First-principles data

* tetragonal TiZnIr2 [P4/mmm]: LDA volume per atom 13.5 Å3/atom
* tetragonal Na2GeN2 [I4/mmm]: LDA conduction-band effective mass 0.28 m_0
* monoclinic WAlS4 [P21/c]: r2SCAN D(E) averaged from about 0.4 eV below to about 0.4 eV above EF 0.411 states/eV per atom, isotropic shear modulus μ (Hill approximation) 56.07 GPa, isotropic Young's modulus in the Voigt–Reuss–Hill (VRH) scheme 135.8 GPa, largest normal-mode wavenumber at the simulation cell's Brillouin-zone center 454.4 cm⁻¹, Poisson's ratio νH in the Hill approximation 0.211, longitudinal sound velocity vl (polycrystalline) 5.485 km/s
* tetragonal TiIrPt2 [P4/mmm]: r2SCAN room-temperature resistivity 19.9 μΩ cm
* LaEuPo2 [P4/mmm]: TM D(E) averaged from about 0.2 eV below to about 0.2 eV above EF 0.517 states/eV per atom, mean Fermi speed 5.301 10⁵ m/s, electron spin polarization in an energy window around EF 22.06 %, maximum local spin moment 6.526 μ_B
* alpha-SnS, (001) biaxial strain, ε = -3%: HSE06 first-shell Sn bond distance (max.) 2.647 Å, strain along the (001) plane normal 4.807 %
* monoclinic Li3H3I2ClBr3 [Cm], (001) biaxial strain, ε = +0.5%: PBEsol lowest zone-center optical phonon frequency (negative if imaginary) 26.56 cm⁻¹, mean clamped-ion dielectric constant 3.220, direction-averaged n(0) 1.794
* tetragonal Pt5InP [P4/mmm]: r2SCAN formation energy from the elements -0.51 eV/atom
* tetragonal Pt5Pd [P4/mmm]: r2SCAN calculated band-gap energy 0.00 eV
* SrMgSbH [P3m1]: TASK calculated band-gap energy 2.86 eV
* orthorhombic TaWCN [Pmm2]: PBEsol formation energy from the elements -0.75 eV/atom
* V2Al [Cmcm]: r2SCAN+D3(BJ) calculated band-gap energy 0.00 eV
* tetragonal RhAl7 [P4/mmm]: r2SCAN+SOC calculated band-gap energy 0.00 eV
* NbTiCN [P-6m2]: r2SCAN D(E) averaged from about 0.2 eV below to about 0.2 eV above EF 0.440 states/eV per atom
* tetragonal AgCd2GaTe4 [I-42m]: PET-OMat-S (machine-learned potential) formation energy from the elements -0.37 eV/atom
* cubic RuCu2Ag [F-43m]: TPSS formation energy from the elements 0.51 eV/atom
* rhombohedral Au2SiSb [R3m]: rev-vdW-DF2 volume per atom 20.9 Å3/atom
* trigonal Sn2SiS2Se4 [P3m1], pressurized to 2 GPa: HSE06+D3 volume per atom 22.1 Å3/atom
* monoclinic ordered Pd5Zn0.5Hg0.5 [C2/m]: HISS volume per atom 15.2 Å3/atom
* monoclinic Li3TaSe3S [Cm]: PBEsol total (electronic + ionic) dielectric constant 8.0
* monoclinic Ni9Cu2Ag [C2/m]: HSEsol volume per atom 11.4 Å3/atom
* rhombohedral GdAlO3 [R-3c]: PBEsol+U+D4 net spin moment 1.40 Bohr magnetons per atom
* trigonal ordered ZrS0.5Se0.5Te [P3m1]: rev-vdW-DF2 D(E) averaged from about 0.2 eV below to about 0.2 eV above EF 0.248 states/eV per atom, isotropic shear modulus μ (Hill approximation) 20.31 GPa, isotropic Young's modulus in the Voigt–Reuss–Hill (VRH) scheme 50.02 GPa, elastic stiffness c11 88.72 GPa, elastic stiffness c12 20.02 GPa, elastic stiffness c13 11.53 GPa
* trigonal HfNb2Au9 [P-3m1]: PBEsol calculated band-gap energy 0.00 eV